- 8-formula-unit anatase TiO2 cell containing 2 In_Ti and 1 oxygen vacancy (V_O), most stable of the configurations tested, unstressed, P1 space group, axes in the ideal anatase setting with a ≤ b: DFT-PBEsol (remark: the same calculation in r2SCAN+rVV10 missed its lab check; the anatase cell is probably only metastable; the anatase cell is partly reconstructed) soft-mode frequency along a 478 cm-1, soft-mode frequency along b 174 cm-1, soft-mode frequency along c 228 cm-1, soft-mode share of the ionic permittivity along a 0.13, soft-mode share of the ionic permittivity along b 0.09, soft-mode share of the ionic permittivity along c 0.18
- anatase TiO2 supercell of 8 formula units with 1 Ga and 1 Sb substituting for Ti, lowest-energy configuration found, relaxed to zero stress, space group P-42m, parent anatase axes with a ≤ b: DFT-PBEsol (remark: the same calculation in r2SCAN+rVV10 missed its lab check) soft-mode frequency along a 249 cm-1, soft-mode frequency along b 249 cm-1, soft-mode frequency along c 306 cm-1, soft-mode share of the ionic permittivity along a 0.55, soft-mode share of the ionic permittivity along b 0.55, soft-mode share of the ionic permittivity along c 0.29
- rutile TiO2 supercell (8 formula units) containing 2 interstitial H plus 2 In substituting for Ti, lowest arrangement found, stress-free, space group Ima2, the ideal rutile cell's axes a ≤ b: DFT-PBEsol (remark: the same calculation in r2SCAN+rVV10 missed its lab check; undoped rutile TiO2 comes out much too soft) soft-mode frequency along a 219 cm-1, soft-mode frequency along b 219 cm-1, soft-mode frequency along c 141 cm-1, soft-mode share of the ionic permittivity along a 0.58, soft-mode share of the ionic permittivity along b 0.58, soft-mode share of the ionic permittivity along c 0.19
- Ga-doped rutile TiO2 with 2 Ga replacing Ti and 1 O vacancy per 16 formula units, minimum-energy configuration among those examined, no residual stress, sp. gr. Cm, rutile parent-cell axes (a ≤ b): r2SCAN+rVV10 (remark: this method missed its lab check; functionals disagree on how polar it is; the cell is polar, so this may be a frozen ferroelectric's response; undoped rutile TiO2 comes out much too soft) soft-mode frequency along a 61 cm-1, soft-mode frequency along b 61 cm-1, soft-mode frequency along c 47 cm-1, soft-mode share of the ionic permittivity along a 0.45, soft-mode share of the ionic permittivity along b 0.45, soft-mode share of the ionic permittivity along c 0.67
- Si-substituted rutile TiO2 (1 Si_Ti per 8-f.u. cell), P1 film, (101) orientation, epitaxially clamped to SnO2, axes of the rutile aristotype: r2SCAN+rVV10 (remark: this method missed its lab check; the cell is polar, so this may be a frozen ferroelectric's response; r2SCAN+rVV10 missed a lab check of how strain shifts anatase's soft mode; undoped rutile TiO2 comes out much too soft) soft-mode frequency along a 91 cm-1, soft-mode frequency along b 59 cm-1, soft-mode frequency along c 114 cm-1, soft-mode share of the ionic permittivity along a 0.26, soft-mode share of the ionic permittivity along b 0.38, soft-mode share of the ionic permittivity along c 0.19
- rutile TiO2 with 2 La for Ti and 1 O vacancy in 8 formula units, lowest arrangement found, (101) film clamped to the lattice of SnO2, space group P1, the ideal rutile cell's axes: DFT (LDA) (remark: the same calculation in r2SCAN+rVV10 missed its lab check; the rutile cell is probably only metastable; the rutile cell is partly reconstructed; for one orientation of the dopants; r2SCAN+rVV10 missed a lab check of how strain shifts anatase's soft mode; undoped rutile TiO2 comes out much too soft) soft-mode frequency along a 166 cm-1, soft-mode frequency along b 102 cm-1, soft-mode frequency along c 314 cm-1, soft-mode share of the ionic permittivity along a 0.16, soft-mode share of the ionic permittivity along b 0.14, soft-mode share of the ionic permittivity along c 0.09
- rutile TiO2 codoped with 1 Mg_Ti and 2 F_O per 8 f.u., most stable configuration found, fully relaxed, C2/m symmetry, ideal rutile axes, a ≤ b: r2SCAN+rVV10 (remark: this method missed its lab check; undoped rutile TiO2 comes out much too soft) soft-mode frequency along a 73 cm-1, soft-mode frequency along b 73 cm-1, soft-mode frequency along c 95 cm-1, soft-mode share of the ionic permittivity along a 0.61, soft-mode share of the ionic permittivity along b 0.61, soft-mode share of the ionic permittivity along c 0.11
- perovskite SrHfO3 with 2 La for Sr and 1 Sr vacancy in 8 formula units, lowest arrangement found, stress-free, space group Pm, pseudocubic axes a ≤ b ≤ c: DFT (LDA) (remark: the same calculation in r2SCAN+rVV10 missed its lab check) soft-mode frequency along a 91 cm-1, soft-mode frequency along b 131 cm-1, soft-mode frequency along c 223 cm-1, soft-mode share of the ionic permittivity along a 0.12, soft-mode share of the ionic permittivity along b 0.13, soft-mode share of the ionic permittivity along c 0.11
- Ruddlesden-Popper Ca3Hf2O7, (001) film at -2% biaxial strain, space group Cmc21, the ideal Ruddlesden-Popper cell's axes a ≤ b: r2SCAN+rVV10 (remark: this method missed its lab check; r2SCAN+rVV10 missed a lab check of how strain shifts anatase's soft mode) soft-mode frequency along a 97 cm-1, soft-mode frequency along b 97 cm-1, soft-mode frequency along c 81 cm-1, soft-mode share of the ionic permittivity along a 0.14, soft-mode share of the ionic permittivity along b 0.14, soft-mode share of the ionic permittivity along c 0.17
- Ba-alloyed SrZrO3 perovskite with 6 Ba on the Sr sublattice per 8 formula units, one quasirandom cell at its zero-stress lattice parameters, P21/m space group, pseudocubic axes ordered a ≤ b ≤ c: DFT-PBEsol (remark: the same calculation in r2SCAN+rVV10 missed its lab check) soft-mode frequency along a 72 cm-1, soft-mode frequency along b 78 cm-1, soft-mode frequency along c 110 cm-1, soft-mode share of the ionic permittivity along a 0.18, soft-mode share of the ionic permittivity along b 0.13, soft-mode share of the ionic permittivity along c 0.11
- Ba-alloyed SrTiO3 perovskite with 1 Ba on the Sr sublattice per 4 formula units, (001) film clamped to the lattice of SrVO3, space group Cmm2, pseudocubic axes a ≤ b: DFT-PBEsol (remark: the same calculation in r2SCAN+rVV10 missed its lab check; for one orientation of the dopants; the cell is polar, so this may be a frozen ferroelectric's response; r2SCAN+rVV10 missed a lab check of how strain shifts anatase's soft mode; omits the quantum motion that keeps real SrTiO3 non-polar) soft-mode frequency along a 162 cm-1, soft-mode frequency along b 71 cm-1, soft-mode frequency along c 81 cm-1, soft-mode share of the ionic permittivity along a 0.21, soft-mode share of the ionic permittivity along b 0.30, soft-mode share of the ionic permittivity along c 0.40
- perovskite phase of KTaO3, stress-free, space group Pm-3m, pseudocubic axes a ≤ b ≤ c: DFT (LDA) (remark: the same calculation in r2SCAN+rVV10 missed its lab check; the soft mode is very sensitive to the pseudopotentials) soft-mode frequency along a 104 cm-1, soft-mode frequency along b 103 cm-1, soft-mode frequency along c 103 cm-1, soft-mode share of the ionic permittivity along a 0.94, soft-mode share of the ionic permittivity along b 0.94, soft-mode share of the ionic permittivity along c 0.94
- perovskite phase of GdScO3, biaxially strained (001) film, ε = -3%, space group P21/m, pseudo-cubic frame with a ≤ b: DFT (LDA) (remark: the same calculation in r2SCAN+rVV10 missed its lab check; r2SCAN+rVV10 missed a lab check of how strain shifts anatase's soft mode) soft-mode frequency along a 180 cm-1, soft-mode frequency along b 73 cm-1, soft-mode frequency along c 88 cm-1, soft-mode share of the ionic permittivity along a 0.16, soft-mode share of the ionic permittivity along b 0.28, soft-mode share of the ionic permittivity along c 0.21
- rutile SnO2, stress-free, space group P42/mnm, the ideal rutile cell's axes a ≤ b: DFT (LDA) (remark: the same calculation in r2SCAN+rVV10 missed its lab check) soft-mode frequency along a 224 cm-1, soft-mode frequency along b 224 cm-1, soft-mode frequency along c 461 cm-1, soft-mode share of the ionic permittivity along a 0.68, soft-mode share of the ionic permittivity along b 0.68, soft-mode share of the ionic permittivity along c 1
- periodic stack of TiO2 and GeO2 (101) layers sharing one rutile lattice, bilayer period of 2 + 1 cation planes, zero-stress P21/c phase, directions indexed as in ideal rutile: DFT (LDA) (remark: the same calculation in r2SCAN+rVV10 missed its lab check; undoped rutile TiO2 comes out much too soft) soft-mode frequency along a 255 cm-1, soft-mode frequency along b 148 cm-1, soft-mode frequency along c 207 cm-1, soft-mode share of the ionic permittivity along a 0.53, soft-mode share of the ionic permittivity along b 0.11, soft-mode share of the ionic permittivity along c 0.19
- rutile TiO2 with 2 In for Ti and 2 Sb for Ti in 8 formula units, lowest arrangement found, stress-free, space group Cm, the ideal rutile cell's axes a ≤ b: DFT-PBEsol (remark: the same calculation in r2SCAN+rVV10 missed its lab check; functionals disagree on whether it's polar; the cell is polar, so this may be a frozen ferroelectric's response; undoped rutile TiO2 comes out much too soft) soft-mode frequency along a 230 cm-1, soft-mode frequency along b 230 cm-1, soft-mode frequency along c 38 cm-1, soft-mode share of the ionic permittivity along a 0.28, soft-mode share of the ionic permittivity along b 0.28, soft-mode share of the ionic permittivity along c 0.78